Computed values

silicon tetrahydride (I-42m) by r2SCAN+D3 => net magnetic moment 0.00 μB/atom
diamminenickel(II) iodide (Cm) by r2SCAN+rVV10 => net magnetic moment 0.00 μB/atom
Cs4PdTe2 (R-3m) by r2SCAN+rVV10 => net magnetic moment 0.00 μB/atom
La2LuScO6 (P2_1/c) by HSE06 => net magnetic moment 0.00 μB/atom
TiFeSi (P-62m) by r2SCAN => net magnetic moment 0.00 μB/atom
Li3Mn2ZnAs3 (P3m1) by r2SCAN+rVV10 => net magnetic moment 0.00 μB/atom
Cs4Rb2Np2O9 (Cmmm) by r2SCAN => net magnetic moment 0.00 μB/atom
CuMn2S4 (Fd-3m) by r2SCAN => net magnetic moment 1.00 μB/atom